* crystalline MoTaC2 on amorphous HfO2 with 7 O/nm² between them: DFT-r2SCAN (remark: a learned potential made the glass; this method failed its lab check) effective gate work function φ_m,eff 4.291 eV